Calculated properties

At the revPBE level, a sheet of TaMo3S8 shows a work function of 5.8 eV.

At the PBE level, a (111) film of NbZn3 (about 9 Å thick, with Ir for the outermost Zn) shows a work function of 5.0 eV.

According to r²SCAN, the (001) surface of CoNiGeSi in P21/m (17.6 Å film) has a work function of 4.4 eV.

According to WC, an α-hafnium metal(0001) slab (7.6 Å film) has a work function of 4.4 eV. When Hf (P63/mmc) is measured, the work function is 3.53 eV (Richardson plot, bulk metal, thermionic emission).